Simulation summary

r²SCAN gives an O atom (bonded to 2 Ga and 2 Zn; 3.08 Å from the defect) at interstitial H (charge +1; as a hydroxyl; nearest metals Ga at 2.3 Å, Zn at 2.4 Å, Zn at 2.5 Å, Zn at 2.7 Å and Ga at 2.9 Å) in amorphous In-Ga-Zn-O (In:Ga:Zn = 1:3:2) (remark: not checked against measurements; a learned potential made the glass; includes a lasting rearrangement of the glass; without the cell's charged background, about 0.2 eV higher per unit of positive charge; with the core hole its sign may differ) a ΔE_B(O 1s, initial state) with respect to the pristine-film O average of 0.48 eV and an O 1s BE shift (initial state only, same atom, defective minus pristine) of -0.01 eV. TASK on r2SCAN geometries predicts that Zn₂SnO₄ (P₄₁₂₂) with Ta at 1.5×10²¹ cm⁻³ on 6.25% of Zn sites (neutral dopant in a periodic supercell, site coordinated by 6 O, undoped r2SCAN lattice parameters, site symmetry 1, without SOC) (remark: not checked against measurements; its carriers are neither clearly free nor bound) has a centroid of the second-lowest majority-spin Ta d band in the conduction band, measured from the valence band maximum of 5.53 eV, a lowest energy of the second-lowest majority-spin Ta d-like level lying in the conduction band, measured from the valence-band maximum of 5.07 eV, a top of the second-lowest spin-majority Ta d sub-band lying in the conduction band relative to the valence band maximum of 6.13 eV, a filling of the second-lowest majority-spin Ta d level in the conduction band of 0.0 % and a Ta-projected weight of the second-lowest majority-spin Ta d level within the conduction band of 46 %. optB88-vdW on rev-vdW-DF2 geometries gives an ordered monolayer of the phosphonic acid C11H23O3P (R-PO(OH)2 → RPO3H* + H*, R = undec-10-enyl, H* on a surface anion) on pristine (1̄11) facet of monoclinic-phase ZrO₂ (remark: this kind of calculation missed its lab check; at one density or more, a proton has passed between the heads, so the equation gives their average form; at one density or more, protons moved, so the layer isn't quite the equation's product) a coverage Γ with the lowest energy per adsorbed molecule (2.25 or 4.51) of 2.25 molecules/nm². r2SCAN+rVV10 predicts that the band of the scissor of NH2 bonded to Hf (mixed with the scissor of NH2 bonded to Hf and Si; 2 modes per cell) at the reacting site after the step N-HfCl2(NH2)* + NH3 → N-HfCl(NH2)2* + HCl (earlier: HfCl4 binds at N-H and loses Cl as HCl, then NH3 replaces the grafted group's Cl with NH2, releasing HCl) on β-Si₃N₄(0001) surface terminated with 6.0 NH₂ and 6.0 NH per nm² (1.5 nm² surface cell) (remark: such values missed their lab check in r2SCAN+rVV10; the product may have lower forms) has a harmonic band position averaged over modes with intensities as weights of 1541 cm⁻¹ and a harmonic freq. (deuterated, H → D) of 1140 cm⁻¹. DD-r2SCAN predicts that Cl on O's site next to a vacancy of O in ZrSiO4 (I41/amd) (in the lowest form on its migration path) (remark: not checked against measurements) has a defect relaxation volume in charge state +1 at E_F = E_VBM of 5.9 Å^3 and a charge-state +1 relaxation volume, Fermi level pinned to the conduction band edge of 10.2 Å^3. RPBE on r2SCAN geometries predicts that Ca at the Hf position (Ca_Hf) in hafnium diboride (P6/mmm, No. 191) (remark: not checked against measurements; may not be converged with the cell's size) has a Ca impurity formation energy, referenced to bulk Ca and bulk Hf of 2.54 eV. HSE06 on r2SCAN geometries predicts that a Ga atom (bonded to 4 O at 1.83 to 1.84 Å) in amorphous gallium zinc oxide with an atomic Ga:Zn ratio of 2:1 (quenched structure 8, no defects) (remark: such values missed their lab check; a learned potential made the glass) has a ⁷¹Ga NMR quadrupolar coupling parameter C_Q of -5.6 MHz. ωB97X-D3(BJ) predicts that gaseous Y(OH)(OiPr)2⁺ (doublet, cation of: hydroxodiisopropoxoyttrium) has a Hirshfeld partial charge on yttrium of 1.06 e, a Hirshfeld charge on the hydroxyl group of -0.26 e, a least positive Hirshfeld charge on one isopropoxo ligand of -0.18 e, a most positive Hirshfeld charge on one isopropoxo ligand of 0.37 e, a spin population (Hirshfeld) of the yttrium atom of 0.01 and an integrated spin density on the OH ligand (Hirshfeld partitioning) of 0.01. r²SCAN predicts that a pair made of Mg at the Si position and Ga at the Si position (Mg_Si–Ga_Si) in 4H-silicon carbide (4H polytype, charge -1, Cs symmetry, atom: the defect's Mg, with 4 C as neighbours) (remark: the ground state's spin is unsure) has a largest principal self-force constant with all other atoms frozen of 13.4 eV/Å², a self-force constant along the middle principal axis with the rest of the lattice frozen of 10.6 eV/Å² and a minimum principal value of the onsite force-constant tensor Φ_ii (all other atoms clamped) of 9.63 eV/Å². HISS gives a regular Si-O bond near the interface of an amorphous SiO₂ film on β-Ga₂O₃(2̄01) (1.7 Å into the amorphous SiO2 from interface 1, total charge 0, reaction: Si-O + a free H atom → Si• + H-O) (remark: one path at one site in one model; the bonds that change differ from those named; an end point may not be fully relaxed; the path dips below its start; the reactants have a lower arrangement; not checked against measurements) an initial-state energy referenced to the neutral site and a free hydrogen atom of 0.37 eV. HSE predicts that wurtzite ZnO with Na on 16.7% of the cation sites and Y on 16.7% of the cation sites (stress-free, one quasi-random Zn32Na8Y8O48 cell, single domain) (remark: not checked against measurements) has a stiffness tensor element c11 of 144 GPa, a stiffness tensor element c12 of 93 GPa, a stiffness tensor element c13 of 75 GPa, a stiffness tensor element c33 of 107 GPa and a stiffness tensor element c44 of 38 GPa. r2SCAN on HSE06 geometries gives a pair made of F at the O position and Al at the Si position (F_O–Al_Si) in hafnium silicate (I4₁/amd, No. 141) (charge -1, spin 1/2, about Cs symmetry, nucleus: O with 1 Si at 1.60 Å and 2 Hf at 2.14 to 2.18 Å, 2.14 Å from the atom with the most spin) (remark: this charge is never the stable one; in a test radical the isotropic part was over 25% off the all-electron value) an a_iso(¹⁷O) of 3.08 MHz and an anisotropic ¹⁷O hyperfine coupling constant b (A∥ = a + 2b) of -1.54 MHz.